First-principles data

With r2SCAN+U+rVV10, we obtain for Cs2AgMnCl6 (Fm-3m, cubic) a total magnetic moment per atom of 0.40 μ_B/atom.

With r²SCAN, we obtain for WB3P5 (R3m, rhombohedral) a total magnetic moment per atom of 0.00 μ_B/atom.

With r2SCAN+U+rVV10, we obtain for FeBr2·2H2O (C2/m, monoclinic) a total magnetic moment per atom of 0.00 μ_B/atom.

With GGA-PBE, we obtain for LuVB4 (Cmmm, orthorhombic) a total magnetic moment per atom of 0.00 μ_B/atom.

Calculations on LaIr2B2 (Fddd) with r²SCAN yield a total magnetic moment per atom of 0.00 μ_B/atom.

Calculations on RbY2SbSe5 (Pm, monoclinic) with r2SCAN+rVV10 yield a total magnetic moment per atom of 0.00 μ_B/atom.

Calculations on KH2AsO4 (I-42d, tetragonal) with HSE06 yield a total magnetic moment per atom of 0.00 μ_B/atom.

Calculations on Gd2Ti5Te12 (P-3, trigonal) with r2SCAN+rVV10 yield a total magnetic moment per atom of 0.00 μ_B/atom.